First-principles data

* Zn3BeS4 (I-42m): r2SCAN density 3.81 g/cm³, energy above competing phases 12 meV/atom, cohesive energy 3.53 eV/atom
* NaCa3Pd8 (R3m, #160): r2SCAN density 7.43 g/cm³, energy above competing phases -9 meV/atom, cohesive energy 3.96 eV/atom, states at Fermi level 0.43 per eV per atom
* ErPtSi (Pnma, #62): r2SCAN density 11.92 g/cm³, energy above competing phases 8 meV/atom, states at Fermi level 0.39 per eV per atom
* Gd2GeB2O8 (Pbcn, #60): r2SCAN density 6.39 g/cm³, energy above competing phases -8 meV/atom, cohesive energy 6.59 eV/atom
* Y2MgBe2Si2O10 (P21/c, #14): r2SCAN density 4.16 g/cm³, energy above competing phases -18 meV/atom, cohesive energy 6.61 eV/atom
* CuAuSn (P63/mmc, #194): r2SCAN density 11.71 g/cm³, energy above competing phases 257 meV/atom, cohesive energy 3.36 eV/atom, states at Fermi level 0.35 per eV per atom
* PrNi5B2 (P4/mmm, #123): r2SCAN density 7.27 g/cm³, energy above competing phases 276 meV/atom, states at Fermi level 0.51 per eV per atom
* Ir2Ga (Pnma, #62): r2SCAN density 17.85 g/cm³, energy above competing phases 80 meV/atom, cohesive energy 5.91 eV/atom, states at Fermi level 0.67 per eV per atom
* HeV12Mo24C24 (R-3, #148), no spin: r2SCAN density 8.04 g/cm³, cohesive energy 6.35 eV/atom, states at Fermi level 0.479 per eV per atom
* BiO2 (C2/c): r2SCAN+rVV10 density 9.54 g/cm³, energy above competing phases -13 meV/atom, cohesive energy 3.92 eV/atom
* Bi4Si3O12 (I-43d, #220): r2SCAN density 6.74 g/cm³, energy above competing phases -24 meV/atom, cohesive energy 5.16 eV/atom [experiment: density = 6.6 g/cm³ (eulytite)]
* Mg8ZnIr7F48 (R-3, #148): r2SCAN density 5.26 g/cm³, energy above competing phases 32 meV/atom, cohesive energy 4.17 eV/atom, states at Fermi level 0.47 per eV per atom
* Ag2GaBS4 (I-4, #82): r2SCAN density 4.69 g/cm³, energy above competing phases 20 meV/atom, cohesive energy 3.81 eV/atom
* Ca2Zr3O8 (C2/m): SCAN density 4.32 g/cm³
* NiCrTe4 (P2/m): r2SCAN+rVV10 density 6.98 g/cm³, energy above competing phases 22 meV/atom, cohesive energy 3.38 eV/atom, states at Fermi level 0.34 per eV per atom
* ordered Hg0.2Cd0.8Te (I-4, #82): r2SCAN+rVV10 density 6.18 g/cm³, energy above competing phases 3 meV/atom, cohesive energy 2.30 eV/atom
* Ba3GaO5 (I4/mcm, #140): r2SCAN density 6.02 g/cm³, energy above competing phases 57 meV/atom, cohesive energy 5.09 eV/atom, states at Fermi level 0.58 per eV per atom
* Ga4As2O9 (Pbam, #55): r2SCAN density 5.15 g/cm³, energy above competing phases 11 meV/atom, cohesive energy 4.65 eV/atom
* Pb2CdO2Br2 (C2/m): r2SCAN+rVV10 density 7.46 g/cm³, energy above competing phases -30 meV/atom, cohesive energy 3.58 eV/atom
* ZnBe2Se3 (Fdd2, #43): r2SCAN+rVV10 density 4.72 g/cm³, energy above competing phases 13 meV/atom, cohesive energy 3.81 eV/atom
* PdAu2Se (Cmcm): r2SCAN density 13.00 g/cm³, energy above competing phases 193 meV/atom, cohesive energy 3.35 eV/atom, states at Fermi level 0.33 per eV per atom
* Sr2IrO4 (I41/acd, #142): r2SCAN density 7.38 g/cm³, energy above competing phases 7 meV/atom, cohesive energy 5.35 eV/atom, states at Fermi level 0.33 per eV per atom
* CaMn2Bi2 (P-3m1, #164): r2SCAN density 6.69 g/cm³, energy above competing phases -12 meV/atom, cohesive energy 3.04 eV/atom
* ZrAl2Si (I-4m2, #119): r2SCAN density 4.38 g/cm³, energy above competing phases 52 meV/atom, cohesive energy 4.85 eV/atom, states at Fermi level 0.21 per eV per atom
* Hf2Ag (I4/mcm, #140): r2SCAN+rVV10 density 12.66 g/cm³, energy above competing phases 219 meV/atom, cohesive energy 5.40 eV/atom, states at Fermi level 1.28 per eV per atom
* Zn6Ti36BN24 (Cm, #8), no spin: r2SCAN density 5.41 g/cm³, cohesive energy 5.94 eV/atom, states at Fermi level 0.38 per eV per atom
* Cu3NiO6 (P2/m, #10): r2SCAN density 6.08 g/cm³, energy above competing phases 84 meV/atom, cohesive energy 4.00 eV/atom, states at Fermi level 0.05 per eV per atom
* ScSbSe3 (R3m): r2SCAN+D4 density 5.23 g/cm³, energy above competing phases 43 meV/atom
* TaNb2Ru3 (Pmma, #51): r2SCAN density 11.74 g/cm³, energy above competing phases 5 meV/atom, cohesive energy 6.97 eV/atom, states at Fermi level 0.34 per eV per atom
* AgCuIn2S4 (I-4): r2SCAN+rVV10 density 4.88 g/cm³, energy above competing phases 5 meV/atom, cohesive energy 3.70 eV/atom
* La4Pd3Sn (Pmm2, #25): r2SCAN density 7.52 g/cm³, energy above competing phases 54 meV/atom, cohesive energy 4.74 eV/atom, states at Fermi level 0.67 per eV per atom
* Li2FeGaO4 (Pc, #7): r2SCAN density 3.88 g/cm³, energy above competing phases 4 meV/atom, cohesive energy 4.79 eV/atom